Simulation summary

## Li3TaNb2Co3Al3 (space group Cc, #9)
optB88-vdW results
remark: doubtful: it includes the strain energy of another functional's geometry
ΔHf: -0.20 eV atom⁻¹

## FeCo4Pt5 (space group Pmmm, #47)
PBEsol results
ΔHf: -0.10 eV atom⁻¹

## LaSe2 (space group Immm)
PET-MAD-S 1.6 (machine-learned potential) results
ΔHf: -1.98 eV atom⁻¹

## K2Hg2SO3Cl4 (space group P2_1/m, #11)
TM results
remark: doubtful: it includes the strain energy of another functional's geometry
ΔHf: -1.33 eV atom⁻¹